DFT results

The (11-20) face of sodium lanthanum chloride Na3LaCl6 (space group R-3) (10.5 Å film) was studied in HSE06 hybrid DFT, where its computed minimum direct band gap equals 5.715 eV.
A substitutional magnesium impurity at the silicon site in ditantalum silicide (space group I4/mcm) (12.5% Mg) was studied in r2SCAN meta-GGA, where its density of states within about 0.4 eV of the Fermi energy equals 0.565 states/eV per atom.
The (100) surface of Nb8Ir (space group I4/mmm) (4.8 Å film) was studied in HSE06 hybrid DFT, where its computed energy band gap equals 0.00 eV.
The (100) face of intermetallic Mn2Ga5 (space group P4/mbm) (4.3 Å film) was studied in HISS, where its density of states within about 0.2 eV of the Fermi energy equals 0.314 states/eV per atom and its largest atomic spin magnetic moment equals 4.258 μ_B.
Within HSE06 hybrid DFT, the (10-10) surface of D019 Fe3Ga (space group P63/mmc) (13.2 Å film) is found to have a total magnetic moment per atom of 2.02 μ_B/atom.
the scandium zinc tin silicide Sc6Zn6Sn2Si (space group C2/m) was studied in WC (remark: doubtful: it includes the strain energy of another functional's geometry), where its ΔE_mix vs. Cmmm Sc2Zn2Sn and Cmmm Sc2Zn2Si equals 11.54 meV per atom.
Within r2SCAN meta-GGA, the (110) face of palladium zinc antimonide Pd8Zn2Sb (space group C2/m) (7.7 Å film) is found to have an average nearest-neighbor distance of 2.579 angstrom, a slab thickness d between the centres of the outermost atoms of 7.264 angstrom and a shortest interatomic distance of 2.510 angstrom.
Within r2SCAN meta-GGA, the (110) face of intermetallic AgIn4 (space group I4/m) (9.8 Å film) (remark: doubtful: the cells may differ in a second way, such as a distortion that only some of them made, so their differences needn't come from the stated change) is found to have a specific surface energy of 0.32 J m⁻².
N2NbOY (space group Ima2) was studied in DFT (PBEsol), where its average electronic part of the relative permittivity equals 10.52 and its polarization-averaged long-wavelength refractive index equals 3.243.
intermetallic MgAu5Cu4 (space group P4/mmm) was studied in DFT (PBEsol), where its ΔHf equals -0.16 eV/atom.
Within r2SCAN meta-GGA, Zr4Sb2AsP (space group P-3m1) is found to have a density of states within about 0.4 eV of the Fermi energy of 0.308 states/eV per atom.
Within DFT (PBEsol), a substitutional bromine impurity at the sulfur site in a sheet of FGaS (1 in 12) (remark: doubtful) is found to have a WF of 3.26 eV.